Calculated properties

BEEF-vdW gives the neutral Nb_{Sc} defect in Nb2Rh9Sc (space group P4/mmm, No. 123) (48 atoms per supercell, pure elements as reference) (remark: doubtful: it includes the strain energy of another functional's geometry) an E_form of 0.2 eV.
hybrid DFT (HSE06) gives the (001) surface of BaCu2Se2 (space group Pnma) (5.3 Å film) a conduction band minimum below the vacuum level of 2.5 eV.
HSE06+D3 gives ScSb5Se3Te6 (space group Cm) a cell length a of 21.65 angstrom, a b-axis length of 4.134 angstrom, a unit cell dimension c of 11.20 angstrom, a calculated density of 6.066 g/cm^3, an avg. NN distance rNN of 2.870 angstrom and a conventional-cell β of 115.3 degrees.
GLLB-SC gives CdCl2-type cadmium bromide a calculated smallest valence-to-conduction band gap at the same k-point of 4.919 eV. Measurements on it find a band gap of 4.47 eV.
OFR2 predicts that CuPtTaZn (space group F-43m, No. 216) has a N(E) within ~0.2 eV of EF of 0.338 states/eV per atom and an average electron speed at the Fermi level of 3.009 10⁵ m/s.
DFT-PBEsol gives a (100)-oriented surface of Al3Ga2O8 (space group C2/m, No. 12) (9.0 Å slab) a γ_surf of 1.0 J m⁻².
HISS predicts that a (110)-oriented surface of In8Sn3 (space group C2/m, No. 12) (13.0 Å slab) (remark: doubtful) has a N(E) within ~0.2 eV of EF of 0.383 states/eV per atom.
DFT-PBEsol predicts that Au8Ge (space group I4/mmm, No. 139) has a bulk modulus B of 157 GPa.